Computed values

Within DFT (r2SCAN), Os3Te2Se6 (R-3) is found to have a rigidity modulus of 67 GPa and a Young's modulus of 161 GPa.